Simulation summary

Crystal	Symmetry	Theory	Near-Fermi-level density of states (DOS, window half-width ≈ 0.2 eV) [states/eV per atom]
HfZn2	#164	vdW-DF3-opt2	0.368